Simulation summary

## Ga3InN4 (space group Pm, #6)
HSE06 results
formation enthalpy: -0.4 eV per atom

## HfZrO4 (HZO) (space group Pc, #7)
PBEsol results
formation enthalpy: -3.5 eV per atom

## MgLaNi2Sb2 (space group P-3m1)
PBEsol results
formation enthalpy: -0.7 eV per atom

## ZrCo2Zn (space group Fm-3m)
PBEsol results
formation enthalpy: -0.3 eV per atom

## Al5InN6 (space group P3m1, #156)
PBEsol results
formation enthalpy: -1.2 eV per atom

## Ba4Cl4ISb (space group Cm, #8)
PBEsol results
formation enthalpy: -2.2 eV per atom

## RhZnZr2 (space group Fm-3m, #225)
r²SCAN results
formation enthalpy: -0.5 eV per atom

## KSnH (space group Ama2)
LDA results
formation enthalpy: -0.3 eV per atom

## W2NiPt (space group Pmmm)
MACE-MPA-0 (machine-learned potential) results
formation enthalpy: -0.1 eV per atom

## N2TaTi (space group Pmn2_1, #31)
PET-MAD-S 1.6 (machine-learned potential) results
formation enthalpy: -1.3 eV per atom

## AlIn3P3Sb (space group Cm, #8)
HSE06 results
remark: doubtful: it includes the strain energy of another functional's geometry
formation enthalpy: -0.3 eV per atom

## LaAgAlSi2 (space group I4mm)
r2SCAN+D3(BJ)-ATM results
formation enthalpy: -0.4 eV per atom

## Cl6CsInK2 (space group R-3, #148)
MS2 results
remark: doubtful: it includes the strain energy of another functional's geometry
formation enthalpy: -1.8 eV per atom

## AlAsPTl (space group P3m1, #156)
PBEsol results
formation enthalpy: -0.1 eV per atom

## Ni2PtRu3W2 (space group Fmmm, #69)
PET-OMat-S (machine-learned potential) results
formation enthalpy: -0.1 eV per atom

## Cu2InNi (space group I-4m2, #119)
vdW-DF results
remark: doubtful: it relaxed to a cell whose proportions differ from the given one's by over 8%
formation enthalpy: 0.1 eV per atom

## BeMgP4Sn2 (space group I-42m, #121)
PBEsol results
formation enthalpy: -0.2 eV per atom

## BaPtSi3 (space group I4mm, #107)
SevenNet-l3i5 (machine-learned potential) results
formation enthalpy: -0.6 eV per atom

## Fe5Ir (space group C2/m)
r²SCAN results
formation enthalpy: -0.1 eV per atom

## HfNbTa (space group Imma, #74)
r2SCAN+SOC results
formation enthalpy: 0.1 eV per atom

## NiP2 (nickel diphosphide) (space group P2_1/c, #14)
SCAN results
remark: doubtful: it includes the strain energy of another functional's geometry
formation enthalpy: -0.3 eV per atom
lab value: NiP2 (C2/c): formation enthalpy = -30.9 kcal/mol, or -0.447 eV/atom (298 K)

## Sc3GeS2 (space group P-3m1)
PET-OMAD-S (machine-learned potential) results
formation enthalpy: -1.6 eV per atom

## InMgS4SnTl (space group I222, #23)
rev-vdW-DF2 results
formation enthalpy: -0.7 eV per atom

## In2Al2NSb3 (space group P3m1)
PBEsol results
formation enthalpy: 0.1 eV per atom

## P2Pd2Zr (space group P-3m1, #164)
AM05 results
formation enthalpy: -0.9 eV per atom

## BaLa2Pt8Sr (space group Immm, #71)
r²SCAN results
formation enthalpy: -1.0 eV per atom

## SrGeF6 (strontium hexafluorogermanate) (space group R-3, #148)
PET-MAD-S 1.6 (machine-learned potential) results
formation enthalpy: -3.3 eV per atom

## ScCd3AlO6 (space group R3m)
MACE-MPA-0 (machine-learned potential) results
formation enthalpy: -2.1 eV per atom

## Cr3Si-type Mo3Sn
HSE06 results
formation enthalpy: 0.1 eV per atom

## AgCuScZn (space group F-43m, #216)
LAK results
formation enthalpy: -0.1 eV per atom

## CaF4Sn (space group P4/mmm, #123)
SCAN+rVV10 results
formation enthalpy: -3.3 eV per atom

## Bi6Ca4O13 (space group Amm2, #38)
LDA results
remark: doubtful: it includes the strain energy of another functional's geometry
formation enthalpy: -2.2 eV per atom